First-principles data

When InGa3N3As in P3m1 is calculated with PET-OMat-S (machine-learned potential), the mean atomic volume is 15.4 Å³ per atom.

We ran LDA on TiPt7Si5Ge3 in Pm ([100] axis strained uniaxially by +1.5%) and found that its mean atomic volume is 15.3 Å³ per atom.